Calculated properties

formula	symmetry	functional	density [g/cm³]	energy above competing phases [meV/atom]
orthorhombic Ni₃NbO₆	Pbcn	r2SCAN+U	5.84	45